Calculated properties

[r²SCAN+U] lithium chromium chloride (Li2CrCl4) in C2/m, no. 12: FM stabilisation energy with both spin configurations on a common structure = -7.7 meV per magnetic atom, shift in FM stabilisation energy relative to antiparallel order for each 1% of volume expansion = 0.45 meV per magnetic atom, FM/AFM ratio of local magnetic moment magnitudes = 1.00, volume expansion with ferromagnetically aligned spins relative to antiferromagnetically aligned spins = 0.22 %